Computed values

| compound | space group | functional | result |
|---|---|---|---|
| ScRhIrGa | Pmmm | r²SCAN | elastic constant (C44) 124 GPa; elastic constant (C55) 94.9 GPa; elastic constant (C66) 82.2 GPa |
| Mg3BN3 | No. 194 | r²SCAN | elastic constant (C11) 166 GPa; elastic constant (C12) 87.9 GPa; elastic constant (C13) 57.9 GPa; elastic constant (C33) 239 GPa; elastic constant (C44) 30.2 GPa |
| LiAlB14 | No. 74 | r²SCAN | elastic constant (C44) 150 GPa; elastic constant (C55) 256 GPa; elastic constant (C66) 180 GPa |
| Y3Ga3Cr2O12 | No. 230 | r2SCAN+U | elastic constant (C11) 294 GPa; elastic constant (C12) 118 GPa; elastic constant (C44) 89.4 GPa |
| Sr2PdPt | No. 11 | r²SCAN | elastic constant (C11) 77.5 GPa; elastic constant (C12) 42.3 GPa; elastic constant (C13) 31.1 GPa; elastic constant (C22) 77.2 GPa; elastic constant (C23) 35.2 GPa; elastic constant (C33) 71.8 GPa |
| LaF3 | Pmmn | r²SCAN | elastic constant (C11) 243 GPa; elastic constant (C12) 108 GPa; elastic constant (C13) 85.5 GPa; elastic constant (C22) 166 GPa; elastic constant (C23) 82.9 GPa; elastic constant (C33) 61.1 GPa |
| BaZn(SO4)2 | No. 147 | r²SCAN | elastic constant (C11) 88.9 GPa; elastic constant (C12) 14.0 GPa; elastic constant (C13) 31.8 GPa; elastic constant (C33) 83.5 GPa; elastic constant (C44) 31.8 GPa; elastic constant (C14) -1.2 GPa |
| Mn2Pd9Zn | No. 123 | r²SCAN | elastic constant (C11) 198 GPa; elastic constant (C12) 148 GPa; elastic constant (C13) 146 GPa; elastic constant (C33) 198 GPa; elastic constant (C44) 77.1 GPa; elastic constant (C66) 75.5 GPa |
| Zr4Pd3Au | Pm | r²SCAN | elastic constant (C11) 206 GPa; elastic constant (C12) 135 GPa; elastic constant (C13) 124 GPa; elastic constant (C22) 208 GPa; elastic constant (C23) 125 GPa; elastic constant (C33) 147 GPa |
| Bi2SbTe3 | No. 164 | r2SCAN+rVV10 | elastic constant (C11) 75.2 GPa; elastic constant (C12) 20.4 GPa; elastic constant (C13) 22.4 GPa; elastic constant (C33) 35.6 GPa; elastic constant (C44) 24.2 GPa; elastic constant (C14) -13.3 GPa |
| Cu2GaS3 | Imm2 | r²SCAN | elastic constant (C44) 47.3 GPa; elastic constant (C55) 45.1 GPa; elastic constant (C66) 18.5 GPa |
| C10H10Cl4MnN2 | C2/c | r2SCAN+rVV10 | elastic constant (C46) -1.3 GPa |
| CaSeO4 | Cmcm | r²SCAN | elastic constant (C44) 39.3 GPa; elastic constant (C55) 8.8 GPa; elastic constant (C66) 25.8 GPa |
| TaVP | No. 62 | r²SCAN | elastic constant (C11) 390 GPa; elastic constant (C12) 211 GPa; elastic constant (C13) 134 GPa; elastic constant (C22) 352 GPa; elastic constant (C23) 157 GPa; elastic constant (C33) 422 GPa |
| FeIn2Se4 | No. 121 | r2SCAN+rVV10 | elastic constant (C11) 48.3 GPa; elastic constant (C12) 31.7 GPa; elastic constant (C13) 27.9 GPa; elastic constant (C33) 50.1 GPa; elastic constant (C44) 25.8 GPa; elastic constant (C66) 29.5 GPa |
| Ba2Mg6Ge3 | No. 189 | r²SCAN | elastic constant (C11) 80.7 GPa; elastic constant (C12) 24.7 GPa; elastic constant (C13) 17.7 GPa; elastic constant (C33) 92.5 GPa; elastic constant (C44) 32.0 GPa |